Calculated properties

formula  space group  theory  formation energy [eV/atom]
CaTi2InGa3  Fmm2  DFT (r2SCAN)  -0.43